## YMoO3(100) surface (Pnma), thickness t = 11.8 Å
GGA-PBEsol results
remark: not the ground state; doubtful: the cells may be in different spin or electronic states, so their differences needn't come from the stated change
E_vac − EF: 3.69 eV

## Sn2GeSi2 (C2/m), As_Ge, 1/6 substitution
r2SCAN meta-GGA results
DOS within ~0.4 eV of EF: 0.275 states/eV per atom